Calculated properties

| formula | space group | system | method | remark | result | observed |
|---|---|---|---|---|---|---|
| rock-salt tin selenide | Fm-3m, no. 225 | point defect Sn_Se (q = 0), 32-atom host supercell | LAK | - | net magnetic moment of the simulation cell (spin only) 0.000 Bohr magnetons; largest atomic spin magnetic moment 0.000 Bohr magnetons | - |
| WHfO₄(100) | P4/nmm, no. 129 | t_film = 7.1 Å | PBEsol | doubtful: the cells may differ in a second way, such as a distortion that only some of them made, so their differences needn't come from the stated change | surface energy σ 1.12 J m-2 | - |
| RuMnNbTi | P4mm, no. 99 | vanadium dopant on a Mn site, on 1 of 8 sublattice sites | PET-OMat-S (machine-learned potential) | - | substitution energy 0.50 eV | - |
| NiAs-type SnIr | P6₃/mmc, no. 194 | - | r²SCAN | - | unit-cell parameter a 3.988 angstrom; unit cell dimension c 5.636 angstrom | a = 3.988, c = 5.567 Å (NiAs type, 298 K) |
| rutile vanadium dioxide | - | - | r²SCAN | - | unit-cell parameter a 4.541 angstrom; unit cell dimension c 2.829 angstrom | a = 4.53, c = 2.869 Å (VO2 (R), rutile, polycrystal) |
| Cu₂ScSi(001) | Cmcm, no. 63 | t_film = 6.3 Å | HISS | - | work function 3.64 eV | - |
| HgTeCl | P-1 | sheet, 2 layers | r2SCAN+D3(BJ)+SOC | - | cleavage energy 0.40 J m-2 | - |
| MgCaSrPSb | Cmc2₁, no. 36 | point defect V_Mg (q = 0), 30-site supercell, all Δμ = 0 relative to the elemental phases | PBEsol | doubtful | E_f 2.72 eV | - |
| Al₃Ga₃P₄As₂ | P-4m2, no. 115 | point defect V_Al (q = 0) (next to 4 P), 24-atom host supercell | HSE06 | - | calculated largest spacing between adjacent energy levels near the Fermi level 1.716 eV; calculated HOMO-LUMO gap 0.000 eV | - |
| CrInS₃ | - | point defect P_S (next to 1 Cr and 2 In) in a sheet, on 1 of 12 sublattice sites | HSEsol | doubtful | ionization potential 6.44 eV | - |
| Sr4As2Te | Fd-3m | - | r2SCAN+D4 | - | static εr 8.5 | - |
| Nb₁₃Sc₂Ta₁₅C₁₅ | Cm, no. 8 | closely spaced dopants | HSE06 | - | electronic DOS in a window of about ±0.4 eV centered on the Fermi energy 0.302 states/eV per atom | - |
| ScAu8Ag2 | - | (100) film, about 14 Å thick (on the ordered crystal's own axes), with Zn for the outermost Ag | HSE06 | - | electronic DOS in a window of about ±0.2 eV centered on the Fermi energy 0.227 states/eV per atom | - |
| ZrHfGe₂(010) | Pmc2₁, no. 26 | t_film = 10.7 Å | r2SCAN+D3(BJ) | - | surface energy σ 2.51 J m-2 | - |
| wurtzite cadmium selenide | - | point defect W_Cd, on 1 of 18 sublattice sites | r²SCAN | - | unit-cell parameter a 4.330 angstrom; unit cell dimension c 7.080 angstrom; average distance from the dopant site to its 4 nearest neighbors 2.463 angstrom; change in cell volume per atom -0.452 % | - |
| SnRh₂Mg₄Ge | P-6m2, no. 187 | - | PBEsol | - | electronic DOS in a window of about ±0.2 eV centered on the Fermi energy 0.355 states/eV per atom; VRH shear modulus G 46.63 GPa; E_Hill 119.8 GPa; C11 187.6 GPa; C12 105.1 GPa; C13 41.46 GPa | - |
| Ni₂Ir₄W₃Mo₃ | Imm2, no. 44 | - | HSE06 | - | electronic DOS in a window of about ±0.4 eV centered on the Fermi energy 0.605 states/eV per atom | - |
| AlIrTiMg | F-43m, no. 216 | point defect Tl_Al, 12.5% Tl-doped | HSE06 | - | calculated largest spacing between adjacent energy levels near the Fermi level 1.523 eV; calculated HOMO-LUMO gap 1.523 eV | - |
| Pt₅MoV₄(110) | P4/mmm, no. 123 | t_film = 7.6 Å | HSEsol | - | work function 4.92 eV | - |
| Ni₄Ti₃Ge₂Si₂ | C2/m, no. 12 | point defect Au_Ni, on 1 of 12 sublattice sites | r²SCAN | - | unit-cell parameter a 7.407 angstrom; unit-cell parameter b 12.37 angstrom; unit cell dimension c 3.752 angstrom; average distance from the dopant site to its 10 nearest neighbors 2.626 angstrom; change in cell volume per atom 2.188 % | - |
| HfYGe | P4/nmm, no. 129 | point defect Zr_Hf, on 1 of 8 sublattice sites | AM05 | - | electronic DOS in a window of about ±0.4 eV centered on the Fermi energy 0.811 states/eV per atom | - |
| CuThAsO | P4/nmm, no. 129 | - | MACE-MPA-0 (machine-learned potential) | without LO-TO splitting | highest optical phonon frequency at Γ 387 1/cm | - |
| NiCaGe | P4/nmm, no. 129 | point defect In_Ge, on 1 of 8 sublattice sites | r2SCAN+rVV10 | - | substitution energy 0.72 eV | - |
| Ti₆Ba₂O₁₃ | C2/m, no. 12 | point defect Lu_Ti (site 3 of 3), on 1 of 12 sublattice sites | r2SCAN+SOC | - | electronic DOS in a window of about ±0.4 eV centered on the Fermi energy 0.303 states/eV per atom | - |